{"formula": "α-quartz SiO2(0001) with 9.7 geminal silanols per nm²", "case": "etch step (*O)2SiF2 + HF(g) → (*O)SiF3 + *OH (HF breaking the Si-O back bond, with a neighbouring group of the surface as the proton's relay), 1.44 nm² cell", "xc": "ωB97M-V//r2SCAN+rVV10 with a CCSD(T) cluster correction", "remark": "r2SCAN+rVV10 missed its lab check on barriers; a higher saddle may lie on the way; the saddle covers only a later part of the step", "intrinsic barrier from the adsorbed state [eV]": 1.37}